{"formula": "α-cristobalite SiO₂(101) surface with 4.9 OCH₃ groups per nm²", "case": "reaction C-H* + RuO4 → C-(RuO4·H)*, surface cell area 1.63 nm², p = 10 Pa", "xc": "transition-state theory on ωB97M-V//r2SCAN+rVV10", "remark": "r2SCAN+rVV10 missed its lab check on sticking probabilities; its electronic state is in doubt", "Arrhenius activation energy referenced to the adsorbed state at 250 °C [eV]": 0.88, "log10 k_fwd (k_fwd in s⁻¹, adsorbed reactant) at 250 °C": 2.6, "log10 of the reverse rate constant in s⁻¹ at 250 °C": -18.8, "log10 of the reaction probability at 250 °C": -9.3}
{"formula": "amorphous HfO₂ with a surface F density of 6.7 nm⁻²", "case": "reaction F* + HfCl4 → Cl* + HfFCl3, surface cell area 1.19 nm², p = 10 Pa", "xc": "transition-state theory on rev-vdW-DF2//r2SCAN+rVV10", "remark": "this method missed its lab check on sticking probabilities; includes a rearrangement of the surface; one patch of a glass that a learned potential made; the saddle may be that of another motion; the slab has a lower form", "Arrhenius activation energy referenced to the adsorbed state at 250 °C [eV]": 0.58, "log10 k_fwd (k_fwd in s⁻¹, adsorbed reactant) at 250 °C": 7.2, "log10 of the site-normalized forward reaction rate in s⁻¹ at 250 °C, treating the reaction as irreversible": 4.1}
{"formula": "bare Cu(111)", "case": "reaction [C4H10O3Si]H* + RuO4 → [C4H10O3Si]ORuO2(OH)* at a full inhibitor layer of butyltrihydroxysilane (bound by Si(nBu)(OH)3 → SiC4H11O3* + ½ H2; 5.4 per nm²), 1.48 nm² cell, gas at 10 Pa", "xc": "transition-state theory on rev-vdW-DF2//r2SCAN+rVV10", "remark": "not checked against measurements; the reference layer relaxed to a lower form; with estimated vibrations", "Arrhenius activation energy referenced to the adsorbed state at 250 °C [eV]": 1.18, "log10 k_fwd (k_fwd in s⁻¹, adsorbed reactant) at 250 °C": 0.2, "log10 of the reverse rate constant in s⁻¹ at 250 °C": -1.5, "log10 of the reaction probability at 250 °C": -12.7}
{"formula": "bare W(110)", "case": "reaction ZrCp(NMe2)3 → C11H22N3Zr* + H* (by C-H scission; ZrCp(NMe2)3 = (cyclopentadienyl)tris(dimethylamido)zirconium) at a full inhibitor layer of butanethiol (bound by BuSH → C4H9S* + ½ H2; 6.1 per nm²), less one molecule per cell,, 1.48 nm² cell, gas at 10 Pa", "xc": "transition-state theory on optB88-vdW//r2SCAN+rVV10", "remark": "not checked against measurements; from a constrained structure, not a true saddle; the reference layer relaxed to a lower form; with estimated vibrations", "Arrhenius activation energy referenced to the adsorbed state at 250 °C [eV]": 5.01, "log10 k_fwd (k_fwd in s⁻¹, adsorbed reactant) at 250 °C": -40.3, "log10 of the reaction probability at 250 °C": -52.3}
{"formula": "clean (100) surface of TiN", "case": "reaction MoO2(acac)2 → C10H13MoO6* + H* (by C-H scission, on the surface's metal atoms; MoO2(acac)2 = bis(acetylacetonato)dioxomolybdenum) at a full inhibitor layer of butanethiol (bound by BuSH → C4H9S* + ½ H2; 5.6 per nm²), surface cell area 1.78 nm², p = 10 Pa", "xc": "transition-state theory on r2SCAN+rVV10", "remark": "not checked against measurements; from a constrained structure, not a true saddle; its electronic state is in doubt; the reference layer relaxed to a lower form; with estimated vibrations", "Arrhenius activation energy referenced to the adsorbed state at 250 °C [eV]": 3.93, "log10(ν / s⁻¹) of the reaction out of the adsorbed state at 250 °C": 9.0, "log10 k_fwd (k_fwd in s⁻¹, adsorbed reactant) at 250 °C": -28.8}
{"formula": "bare Ru(0001)", "case": "reaction HfCp(NMe2)3 → C11H22HfN3* + H* (by C-H scission; HfCp(NMe2)3 = (cyclopentadienyl)tris(dimethylamido)hafnium) at a full inhibitor layer of butyl(dimethylamino)dimethylsilane (bound by SiMe2(nBu)(NMe2) → SiC8H20N* + ½ H2; 1.9 per nm²), 1.57 nm² cell, gas at 10 Pa", "xc": "transition-state theory on optB88-vdW//r2SCAN+rVV10", "remark": "not checked against measurements; the inhibitors move aside, over an unknown barrier; with estimated vibrations", "Arrhenius activation energy referenced to the adsorbed state at 250 °C [eV]": 1.15, "log10 k_fwd (k_fwd in s⁻¹, adsorbed reactant) at 250 °C": -2.7, "log10 of the reaction probability at 250 °C": -13.0}